First-principles data

wet-etch step in which HF2⁻(aq) breaks the Si-Si bond of Si(GeH3)(SiH3)(OH)-SiH3 (cluster model of SiGe), with 3 extra explicit water molecules and 1 M etchant, via an associative route by PBE0-D3(BJ)/SMD//B3LYP-D4 (remark: this method missed its lab check; rough, as its top isn't a saddle) => Gibbs free energy of activation ΔG‡ at 25 °C for the greatest climb from the reactants or any previously reached minimum 78.9 kJ mol⁻¹, log10 of the pseudo-first-order Eyring rate constant per bond in s⁻¹ at 25 °C and 1 mol/L etchant -1.0